Calculated properties

Within revPBE, monoclinic InAl5P6 [Cm, no. 8] (remark: doubtful: it includes the strain energy of another functional's geometry) is found to have an enthalpy of formation of -0.6 eV per atom. Lu3Sb3V2O14 [C2] was studied in PBE+U, where its enthalpy of formation equals -2.7 eV per atom.